First-principles data

Ag3NbS4 [P-43m, No. 215] by PBE => lowest Γ-point phonon frequency excluding acoustic modes (imaginary reported as negative) 45.81 cm⁻¹, direction-averaged optical dielectric constant 4.881, isotropically averaged refractive index n(λ → ∞) 2.209, Δn (n_e − n_o) 0.000
Co3FePt2 [P3m1, No. 156] by PET-OMat-S (machine-learned potential) => lowest Γ-point phonon frequency excluding acoustic modes (imaginary reported as negative) 17.21 cm⁻¹
ordered Cs0.5Li0.5TaO3 [Fm-3m, No. 225] by MACE-MPA-0+D3(BJ) (machine-learned potential) => lowest Γ-point phonon frequency excluding acoustic modes (imaginary reported as negative) -219.0 cm⁻¹
HfS8Sn3 [C2/m, No. 12] by MACE-MPA-0+D3(BJ) (machine-learned potential) => lowest Γ-point phonon frequency excluding acoustic modes (imaginary reported as negative) 38.75 cm⁻¹